First-principles data

Task: estimate the rVV10 result for HfTiSe4 (space group P-3m1).
Answer: N(E) within ~0.4 eV of E_F 0.310 states/eV per atom

Task: estimate the HSEsol result for Sc4IrNi2 (space group R-3m).
Answer: N(E) within ~0.4 eV of E_F 0.425 states/eV per atom

Q: What does HSE06 hybrid DFT give for a neutral C interstitial in YNi3AlB (space group P6/mmm) (36-atom cell)?
A: The N(E) within ~0.4 eV of E_F is 0.412 states/eV per atom.

Q: What does r2SCAN meta-GGA give for the neutral zirconium vacancy (VZr) (next to 12 Al, 3 Y and 1 Zr) in YZr3Al8 (space group R3m) (36 atoms per supercell)?
A: The N(E) within ~0.4 eV of E_F is 0.313 states/eV per atom.

Q: What does HSE06 hybrid DFT give for a neutral Se vacancy in Pd5SnSe (space group P4/mmm) (28-atom cell)?
A: The N(E) within ~0.4 eV of E_F is 0.348 states/eV per atom.

Task: estimate the r2SCAN-L result for substitutional aluminum on the gallium site (AlGa) in Zr2PdGa (space group P4/mmm) (25% Al substitution).
Answer: N(E) within ~0.4 eV of E_F 0.780 states/eV per atom

Task: estimate the HSEsol result for Au6CuAgSn6 (space group R3).
Answer: N(E) within ~0.4 eV of E_F 0.288 states/eV per atom and ΔE_mix vs. R-3 Au3AgSn3 and R-3 Au3CuSn3 0.800 meV atom⁻¹

Task: estimate the HSE06 hybrid DFT result for neutral interstitial carbon (C(i)) in PuH2 (plutonium dihydride) (space group Fm-3m) (24 atoms per supercell) (remark: not the ground state).
Answer: N(E) within ~0.4 eV of E_F 0.493 states/eV per atom, degree of spin polarisation around E_F 83.47 %, M_tot per cell 42.83 μB and highest spin moment of any atom 4.271 μB

Q: What does HSE12s give for substitutional silicon on the gallium site (SiGa) (2-fold site) in FeGa5 (space group I4/mcm) (on 1 of 20 sublattice sites)?
A: The N(E) within ~0.4 eV of E_F is 0.297 states/eV per atom, the degree of spin polarisation around E_F is -20.93 % and the highest spin moment of any atom is 3.026 μB.

Q: What does HSE06 hybrid DFT give for Ti4MoAl3 (space group P4/mmm)?
A: The N(E) within ~0.4 eV of E_F is 0.567 states/eV per atom.

Task: estimate the DFT (PBEsol) result for substitutional copper on the platinum site (CuPt) in ZrPt2Ag (space group I4/mmm) (on 1 of 16 sublattice sites).
Answer: N(E) within ~0.4 eV of E_F 0.360 states/eV per atom

Task: estimate the DFT (PBEsol) result for the neutral silver vacancy (VAg) in BaAg2ZnF8 (space group P-1) (36 atoms per supercell).
Answer: N(E) within ~0.4 eV of E_F 0.345 states/eV per atom

Q: What does r2SCAN meta-GGA give for the neutral sulfur vacancy (VS) (next to 3 Sn) in TaSn3S4Se4 (space group P2/m) (24 atoms per supercell)?
A: The N(E) within ~0.4 eV of E_F is 0.272 states/eV per atom.

Task: estimate the DFT (PBEsol) result for substitutional germanium on the titanium site (GeTi) in L12 TiCo3 (space group Pm-3m) (25% Ge substitution).
Answer: N(E) within ~0.4 eV of E_F 1.348 states/eV per atom, degree of spin polarisation around E_F -8.31 %, M_tot per cell 1.673 μB and highest spin moment of any atom 0.159 μB

Task: estimate the DFT-LDA result for pyrite-type palladium diselenide.
Answer: N(E) within ~0.4 eV of E_F 0.570 states/eV per atom

Q: What does DFT (PBEsol) give for substitutional antimony on the tin site (SbSn) (site 2 of 3) in Ir5Sn7 (space group I4mm) (on 1 of 21 sublattice sites)?
A: The N(E) within ~0.4 eV of E_F is 0.376 states/eV per atom.

Q: What does OFR2 give for Zr2Ti2TeSe4S3 (space group Pm)?
A: The N(E) within ~0.4 eV of E_F is 0.264 states/eV per atom.

Task: estimate the HSE06 hybrid DFT result for substitutional bismuth on the germanium site (BiGe) in Hf2GeSb (space group P6_3/mmc) (on 1 of 8 sublattice sites).
Answer: N(E) within ~0.4 eV of E_F 0.381 states/eV per atom

Q: What does BEEF-vdW give for Ba2Cu4SnSb3 (space group P-4m2)?
A: The N(E) within ~0.4 eV of E_F is 0.342 states/eV per atom.

Task: estimate the r2SCAN meta-GGA result for Ni substituting for Co in La3Co2Sn7 (space group P2/m) (1 in 4).
Answer: N(E) within ~0.4 eV of E_F 0.565 states/eV per atom

Q: What does DFT-LDA give for BaPt2Au3 (space group P6/mmm) (remark: doubtful)?
A: The N(E) within ~0.4 eV of E_F is 0.392 states/eV per atom.

Task: estimate the DFT (PBEsol) result for substitutional cadmium on the mercury site (CdHg) in Cu2HgGeSe2Te2 (space group C2) (on 1 of 4 sublattice sites).
Answer: N(E) within ~0.4 eV of E_F 0.142 states/eV per atom

Q: What does TASK give for substitutional cadmium on the aluminum site (CdAl) in In2Al (space group C2/c) (on 1 of 8 sublattice sites) (remark: doubtful)?
A: The N(E) within ~0.4 eV of E_F is 0.361 states/eV per atom.

Task: estimate the BEEF-vdW result for a neutral Y vacancy (next to 2 Bi, 3 Ga and 10 Y) in Y10Ga3Bi3 (space group P-62m) (32-atom cell).
Answer: N(E) within ~0.4 eV of E_F 0.906 states/eV per atom